PET-MAD-S 1.6+D3(BJ) (machine-learned potential) predicts that CaIn2Te2S2 in C2 (remark: doubtful: the cell and its end members may not have kept one structure) has a ΔE_mix vs. I422 CaIn2Te4 and I422 CaIn2S4 of 38.91 meV per atom.